{"compound": "orthorhombic ScCuSnSe2Te", "space_group": "Cmcm", "system": "Ga substituting for Sn, 1 of 6 replaced", "method": "BEEF-vdW", "DOS near E_F (about ±0.4 eV) [states/eV per atom]": 0.179}
{"compound": "cubic Rb2AcOsO6", "space_group": "Fm-3m", "system": "Sr substituting for Rb, 1 of 8 replaced", "method": "DFT-HSE06", "DOS near E_F (about ±0.4 eV) [states/eV per atom]": 0.475}